Calculated properties

crystal; functional; remark; result
one Si dopant at a first-layer W lattice site of the W(110) slab; RPBE on rescaled rev-vdW-DF2 geometries; the same calculation in rev-vdW-DF2 missed its lab check on pure metals; "substitutional energy of Si at the W site (μ_Si and μ_W from the pure solids) -1.09 eV; solute segregation energy (zero at the corresponding site 4.4 Å deep, negative where this site is more stable) -1.60 eV"
Pt substituting for one Ni atom at a depth of 0.2 Å in Al/Ni-terminated NiAl(110); BEEF-vdW on rescaled rev-vdW-DF2 geometries; the same calculation in rev-vdW-DF2 missed its lab check on pure metals; "substitution energy of Pt for Ni relative to solid Pt and ferromagnetic bulk Ni -1.06 eV; solute segregation energy (zero at the corresponding site 4.2 Å deep, negative where this site is more stable) -0.65 eV"